Simulation summary

At the r2SCAN meta-GGA level, Pb2Zn3HgTe6 in C2/m shows a mean distance from the Zn site to its 6 nearest neighbours of 2.900 Å.
According to r2SCAN meta-GGA, ZnPbSn4Se6 in C2/m has a mean distance from the Zn site to its 6 nearest neighbours of 2.753 Å.
According to r2SCAN meta-GGA, Sn2Zn4Te3Se3 in C2/m (remark: doubtful: the result may have an error that comes from the set-up or the analysis) has a mean distance from the Zn site to its 6 nearest neighbours of 2.915 Å.
According to r2SCAN meta-GGA, Ca2Ag2ZnNi7 in Pm has a mean distance from the Zn site to its 6 nearest neighbours of 2.479 Å.
According to DFT (PBEsol), SnZnPb2Se2S2 in Pm has a mean distance from the Zn site to its 6 nearest neighbours of 2.813 Å.
At the r2SCAN meta-GGA level, Sn3Pb2ZnTe5Se in Cm shows a mean distance from the Zn site to its 6 nearest neighbours of 3.183 Å.
At the r2SCAN meta-GGA level, TaZn2N3 in C2/m shows a mean distance from the Zn site to its 6 nearest neighbours of 2.233 Å.
At the r2SCAN meta-GGA level, SnPb2ZnTe4 in P2/m shows a mean distance from the Zn site to its 6 nearest neighbours of 2.992 Å.
According to DFT (PBEsol), ZnCuF5 in C2/m has a mean distance from the Zn site to its 6 nearest neighbours of 2.097 Å.
According to HSE06 hybrid DFT, MoZn2O5 in C2 has a mean distance from the Zn site to its 6 nearest neighbours of 2.202 Å.
At the r2SCAN meta-GGA level, Zn5S2SeTe2 in C2/m shows a mean distance from the Zn site to its 6 nearest neighbours of 2.730 Å.
According to r2SCAN meta-GGA, Sn3Zn3Se5Te in C2/m has a mean distance from the Zn site to its 6 nearest neighbours of 2.883 Å.